According to HSE06, copper substituting for indium near the interface of amorphous HfO2 on amorphous In3GaZn2O8 (6-coordinated site (all O) in amorphous In3GaZn2O8, 0.6 Å away from interface 2) (remark: one site in one model; shallow levels aren't counted; includes a wider rearrangement of the stack; a broken-symmetry spin state) has an equilibrium charge state for EF = E_VBM of a-In3GaZn2O8 of 2 e and a q at EF = E_CBM of amorphous In3GaZn2O8 of -1 e.
According to HSE06, zinc substituting for aluminum near the interface of amorphous Al2O3 on amorphous In3GaZn2O8 (5-coordinated site (all O) in amorphous Al2O3, 5.2 Å away from interface 1) (remark: one site in one model; shallow levels aren't counted) has an equilibrium charge state for EF = E_VBM of a-In3GaZn2O8 of 0.00 e and a q at EF = E_CBM of amorphous In3GaZn2O8 of -1 e.